Calculated properties

formula & symmetry & case & functional & remark & result \\
\hline
zinc-blende BP & F-43m & interstitial W & hybrid DFT (HSE06) & a lower state may be missing; unreliable, as a larger cell changes the relaxation energy greatly; this method missed its lab check on levels & mean phonon energy (electron capture at charge +1) 28 meV \\
gas-phase ion-pair formation e⁻ + LaCl2(NHMe) → LaCl2⁻ + NHMe⁺ (rearranged) + e⁻ & - & - & r²SCAN-D4//ωB97X-D3(BJ) & not checked against measurements & thermochemical threshold energy at 0 K 8.69 eV \\
nitrogen substituting for oxygen in amorphous InGaZnO4 with a low density of 4.75 g/cm³ & - & O site originally coordinated by Ga (1.83 Å), Zn (2.00 Å) and In (2.06 Å) & HISS & a learned potential made the glass; not checked against measurements, and a related check on crystals missed; a single hole may be bound too weakly; one site in one model & transition level below conduction band (+1/0) 1.92 eV; transition level below conduction band (0/-1) 0.64 eV; transition level above valence band (+1/0) 1.63 eV; transition level above valence band (0/-1) 2.91 eV \\
hydroxylated α-quartz SiO2(0001) (9.7 geminal silanols/nm²) & - & ordered monolayer of the aminosilane C10H17NSi (O-H* + R-SiMe2(NMe2) → O-SiMe2R* + HNMe2, R = phenyl), molecules packed at 1.95 per nm², 2 to a cell & r²SCAN+rVV10 on rev-vdW-DF2 geometries & not checked against measurements & reaction energy per molecule (from the uncoated surface and the gas, negative if favourable) -0.94 eV \\